Simulation summary

## CuSn2As3 (space group Cmc21)
r2SCAN+rVV10 results
magnetization M: 0.00 Bohr magnetons per atom

## ordered Zn₂Ga₀.₅Al₀.₅AsSe₂ (space group Pm)
r2SCAN meta-GGA results
magnetization M: 0.00 Bohr magnetons per atom

## Sr2FeO3F (space group P4/nmm)
r2SCAN+U results
magnetization M: 0.00 Bohr magnetons per atom

## Pu₄Tc₇Ge₆ (plutonium technetium germanide) (space group Im-3m)
DFT (PBEsol) results
magnetization M: 0.75 Bohr magnetons per atom

## Al₂F₇ (aluminum fluoride) (space group R3m)
r2SCAN meta-GGA results
magnetization M: 0.00 Bohr magnetons per atom

## YScN₂ (yttrium scandium nitride) (space group R-3m)
r2SCAN+rVV10 results
magnetization M: 0.00 Bohr magnetons per atom

## Bi₃ScTa₁₂O₃₆ (bismuth scandium tantalum oxide) (space group Pm)
r2SCANh results
magnetization M: 0.00 Bohr magnetons per atom

## La₁₅Pt₄₄B₁₆ (lanthanum platinum boride) (space group I4/mmm)
r2SCAN meta-GGA results
magnetization M: 0.00 Bohr magnetons per atom

## Ir-Ga compound Ir₁₅Ga₁₆ (space group R-3m)
r2SCAN meta-GGA results
magnetization M: 0.00 Bohr magnetons per atom

## LiN₃Si₂ (space group Cmc2₁)
r2SCAN meta-GGA results
magnetization M: 0.00 Bohr magnetons per atom

## RbTiO(OH)3 (space group R-3)
HSE06 hybrid DFT results
magnetization M: 0.00 Bohr magnetons per atom

## Cs₁₂GeSe₁₂Zn₅ (space group P1)
r2SCAN+rVV10 results
magnetization M: 0.00 Bohr magnetons per atom

## Co3Ga3Ge (space group R-3m)
r2SCAN meta-GGA results
magnetization M: 0.24 Bohr magnetons per atom

## Mg2Ni3Ga (space group R-3m)
r2SCAN meta-GGA results
magnetization M: 0.00 Bohr magnetons per atom

## Mg₉Ni₆Ga₄O₂₁ (magnesium nickel gallium oxide) (space group P1)
HSE06 hybrid DFT results
remark: the magnetic order is undecided
magnetization M: 0.00 Bohr magnetons per atom

## Al₁₄BCo₁₆Si (space group Amm2)
r2SCAN meta-GGA results
magnetization M: 0.00 Bohr magnetons per atom

## As₂Ba₄GaKTe₃ (space group P2₁/c)
r2SCAN+rVV10 results
magnetization M: 0.00 Bohr magnetons per atom

## ZrNi₄Si₂ (zirconium nickel silicide) (space group P4₂/mnm)
r2SCAN meta-GGA results
magnetization M: 0.00 Bohr magnetons per atom

## SrZn15TeS15 (space group Pmn21)
r2SCANh results
magnetization M: 0.00 Bohr magnetons per atom

## Li₂CdTe₂ (lithium cadmium telluride) (space group P3m1)
r2SCAN+rVV10 results
magnetization M: 0.00 Bohr magnetons per atom

## NiSeTe (space group Pmn2₁)
r2SCAN+D4 results
magnetization M: 0.00 Bohr magnetons per atom

## Ta-Ir compound TaIr₂ (space group Cmmm)
r2SCAN meta-GGA results
magnetization M: 0.00 Bohr magnetons per atom

## SrMg₂Br₆ (strontium magnesium bromide) (space group P-31m)
r2SCAN meta-GGA results
magnetization M: 0.00 Bohr magnetons per atom

## ordered Cs₀.₅Rb₀.₅Sn₀.₅Ge₀.₅I₂Br (space group P2₁)
r2SCAN+rVV10 results
magnetization M: 0.00 Bohr magnetons per atom